{"compound": "shorted Hf0.5Zr0.5O2-based FeCAP (Pca21 phase, (111) orientation) with Rh(111) electrodes", "system": "6 cation planes thick, ordered alloy, fcc Rh strained to fit the film, abrupt single-domain model, polarization counted from cubic fluorite, with 1/2 O removed and 1/2 N added for each outermost cation at its top interface, polarized toward the top interface", "method": "HSE06 band edges on the r2SCAN+rVV10 line-up", "remark": "this method missed its lab check", "Schottky barrier for electrons ΦBn (P away from the contact) [eV]": 2.41, "EC − EF at the interface that the polarisation points towards [eV]": 2.14, "depth of the valence-band maximum below the electrode Fermi level (P away from the interface) [eV]": 3.34, "EF − EV at the interface that the polarisation points towards [eV]": 3.61}
{"compound": "a shorted capacitor of polar (Pca21) Hf0.5Zr0.5O2 (001) between W(110) electrodes", "system": "8 cation planes thick, ordered alloy, bcc W strained to fit the film, abrupt single-domain model, polarization counted from cubic fluorite, with Hf in place of all the outermost cations at its top interface, polarized toward the top interface", "method": "HSE06 band edges on the r2SCAN+rVV10 line-up", "remark": "this method missed its lab check", "Schottky barrier for electrons ΦBn (P away from the contact) [eV]": 1.95, "EC − EF at the interface that the polarisation points towards [eV]": 2.41, "depth of the valence-band maximum below the electrode Fermi level (P away from the interface) [eV]": 3.82, "EF − EV at the interface that the polarisation points towards [eV]": 3.37}
{"compound": "shorted Hf0.5Zr0.5O2-based FeCAP (Pca21 phase, (111) orientation) with Pt(111) electrodes", "system": "6 cation planes thick, ordered alloy, fcc Pt strained to fit the film, abrupt single-domain model, polarization counted from cubic fluorite, with W in place of all the outermost cations and 1 O added for each outermost cation at its top interface, polarized away from the top interface", "method": "LDA on r2SCAN+rVV10 geometries", "remark": "the same calculation in HSE06 missed its lab check; an electrode reconstructed; sensitive to spin; the film became distorted at an interface", "Schottky barrier for electrons ΦBn (P away from the contact) [eV]": 1.92, "EC − EF at the interface that the polarisation points towards [eV]": 2.01, "depth of the valence-band maximum below the electrode Fermi level (P away from the interface) [eV]": 2.03, "EF − EV at the interface that the polarisation points towards [eV]": 1.95}
{"compound": "w-Al0.67Sc0.33N(0001) capacitor (Mo(110) electrodes, shorted, V = 0)", "system": "8 cation planes thick, ordered alloy with zigzag chains of the rarer cation, bcc Mo strained to fit the film, abrupt single-domain model, with 1 N removed and 1 O added for each outermost cation at its top interface, polarized away from the top interface", "method": "r2SCAN+rVV10", "remark": "the same calculation in HSE06 missed its lab check", "Schottky barrier for electrons ΦBn (P away from the contact) [eV]": 0.98, "EC − EF at the interface that the polarisation points towards [eV]": 1.46, "depth of the valence-band maximum below the electrode Fermi level (P away from the interface) [eV]": 2.42, "EF − EV at the interface that the polarisation points towards [eV]": 1.94}
{"compound": "shorted FeCAP made of (001)-oriented Pca21 HfO2 and (111)-oriented, titanium-terminated TiN electrodes", "system": "8 cation planes thick, rock-salt TiN strained to fit the film, abrupt single-domain model, polarization counted from cubic fluorite, with 1/2 O removed and 1/2 N added for each outermost cation at its top interface, polarized away from the top interface", "method": "TASK on r2SCAN+rVV10 geometries", "remark": "the same calculation in HSE06 missed its lab check", "Schottky barrier for electrons ΦBn (P away from the contact) [eV]": 1.94, "EC − EF at the interface that the polarisation points towards [eV]": 1.66, "depth of the valence-band maximum below the electrode Fermi level (P away from the interface) [eV]": 3.90, "EF − EV at the interface that the polarisation points towards [eV]": 4.18}
{"compound": "a shorted capacitor of wurtzite AlN (0001) between Pt(111) electrodes", "system": "8 cation planes thick, fcc Pt strained to fit the film, abrupt single-domain model, with 1/3 H added for each outermost cation at its top interface, polarized toward the top interface", "method": "TASK on r2SCAN+rVV10 geometries", "remark": "the same calculation in HSE06 missed its lab check; an electrode reconstructed", "Schottky barrier for electrons ΦBn (P away from the contact) [eV]": 4.40, "EC − EF at the interface that the polarisation points towards [eV]": 4.29, "depth of the valence-band maximum below the electrode Fermi level (P away from the interface) [eV]": 1.60, "EF − EV at the interface that the polarisation points towards [eV]": 1.71}
{"compound": "a shorted capacitor of polar (Pca21) ZrO2 (111) between Ru(0001) electrodes", "system": "6 cation planes thick, hcp Ru strained to fit the film, abrupt single-domain model, polarization counted from cubic fluorite, with 1/2 O removed for each outermost cation at its top interface, polarized away from the top interface", "method": "RPBE on r2SCAN+rVV10 geometries", "remark": "the same calculation in HSE06 missed its lab check", "Schottky barrier for electrons ΦBn (P away from the contact) [eV]": 1.25, "EC − EF at the interface that the polarisation points towards [eV]": 1.62, "depth of the valence-band maximum below the electrode Fermi level (P away from the interface) [eV]": 2.64, "EF − EV at the interface that the polarisation points towards [eV]": 2.27}
{"compound": "shorted FeCAP made of (001)-oriented Pca21 Hf0.5Zr0.5O2 and (111)-oriented, titanium-terminated TiN electrodes", "system": "8 cation planes thick, ordered alloy, rock-salt TiN strained to fit the film, abrupt single-domain model, polarization counted from cubic fluorite, with 1 O removed for each outermost cation at its top interface, polarized away from the top interface", "method": "TASK on r2SCAN+rVV10 geometries", "remark": "the same calculation in HSE06 missed its lab check; the film became distorted at an interface", "EC − EF at the interface that the polarisation points towards [eV]": 0.56}
{"compound": "polar Pca2_1 Hf0.5Zr0.5O2(111) slab between the (0001) faces of two ruthenium electrodes shorted together", "system": "film of 6 cation layers, cation-ordered alloy, lattice-matched hcp Ru, sharp interfaces and one domain, cubic fluorite as the P = 0 reference, first metal plane of the top electrode made of W, P down, away from the top interface", "method": "RPBE on r2SCAN+rVV10 geometries", "remark": "the same calculation in HSE06 missed its lab check", "Schottky barrier for electrons ΦBn (P away from the contact) [eV]": 1.38, "EC − EF at the interface that the polarisation points towards [eV]": 1.83, "depth of the valence-band maximum below the electrode Fermi level (P away from the interface) [eV]": 2.73, "EF − EV at the interface that the polarisation points towards [eV]": 2.29}
{"compound": "w-Al0.75Sc0.25N(0001) capacitor (V(110) electrodes, shorted, V = 0)", "system": "N = 8 cation planes, ordered supercell with zigzag chains of the less abundant cation, bcc V adapted to the film's in-plane lattice, single domain", "method": "RPBE on r2SCAN+rVV10 geometries", "remark": "the same calculation in HSE06 missed its lab check; the electrode is strained by up to 5.3%; an interface reacted", "Schottky barrier for electrons ΦBn (P away from the contact) [eV]": 1.03, "EC − EF at the interface that the polarisation points towards [eV]": 1.57, "depth of the valence-band maximum below the electrode Fermi level (P away from the interface) [eV]": 2.75, "EF − EV at the interface that the polarisation points towards [eV]": 2.22}